Calculated properties

orthorhombic AgInSn in No. 26 by DFT (PBEsol) → volume 23 Å³/atom
tetragonal TiIrCoGe in No. 119, -1% uniaxial strain parallel to [001] by r2SCAN+rVV10 → volume 13 Å³/atom